Computed values

| crystal | space group | theory | cell volume per atom [Å^3/atom] |
|---|---|---|---|
| tetragonal LaNb2Ru3 | #123 | PBEsol | 17 |
| Sr2AgO2I | R-3m | PBEsol | 24 |
| monoclinic Hg2OS | #8 | PBEsol | 20 |
| monoclinic Pb2SnF8 | #12 | LDA | 16 |